DFT-PBEsol predicts that ruthenium nitride (RuN) [P-62m, No. 189] (at the lattice parameters of TaN) has a magnetization M of 0.18 μB/atom.